DFT results

crystal; case; functional; remark; solute segregation energy to the energetically preferred site from a substitutional site in bulk NiAl (negative if bound) [eV]
NiAl (CsCl prototype), Σ3 (112)[1-10] symmetric tilt grain boundary, Mo on Al site; 0.80 nm² per solute atom; RPBE; not checked against measurements; -0.22